Formula & System & Method & Remark & Result \\
\hline
hydrogen-passivated silicon (110) surface outside the reaction site & reaction GeH3C4H9(g) → GeH2C4H9* + H* (dissociative adsorption) at two bonded surface atoms (bare Si and bare Si), A = 1.25 nm² per surface cell & transition-state theory on r2SCAN+rVV10 & this method missed its lab check on barriers & log10 of the rate constant in s⁻¹ from the adsorbed state at 400 °C 9.8; log10 of the rate constant in s⁻¹ from the adsorbed state at 600 °C 10.5; log10 of the rate constant in s⁻¹ from the adsorbed state at 800 °C 10.9; log10 of the rate constant in s⁻¹ from the adsorbed state at 1000 °C 11.3 \\
a-SiO2 with 4.1 OH/nm² & reaction O-H* + O-BCl2* → (O)2BCl* + HCl (later ligand exchange; following O-H* + BCl3 → O-BCl2* + HCl; the grafted B is bonded to one O and one OH of the surface), A = 1.45 nm² per surface cell & transition-state theory on ωB97M-V//r2SCAN+rVV10 with a CCSD(T) cluster correction & r2SCAN+rVV10 missed its lab check on barriers; one patch of a glass that a learned potential made & log10 of the rate constant in s⁻¹ at 100 °C 4.5; log10 of the rate constant in s⁻¹ at 200 °C 6.3; log10 of the rate constant in s⁻¹ at 300 °C 7.4; log10 of the rate constant in s⁻¹ at 400 °C 8.2 \\
Si(001)-(2×1):H surface with SB steps of the nonrebonded type, bare only at the reaction site & reaction CH3* + H* → CH4(g) (recombinative desorption) at two neighbouring atoms of a step's edge (Ge-CH3 and Ge-H), A = 4.73 nm² per surface cell & transition-state theory on r2SCAN+rVV10 & this method missed its lab check on barriers; a spin crossing wasn't calculated; a state with two lone dangling bonds may have a lower, spin-polarized form & log10 of the rate constant in s⁻¹ at 400 °C -5.1; log10 of the rate constant in s⁻¹ at 600 °C -0.9; log10 of the rate constant in s⁻¹ at 800 °C 1.7; log10 of the rate constant in s⁻¹ at 1000 °C 3.5 \\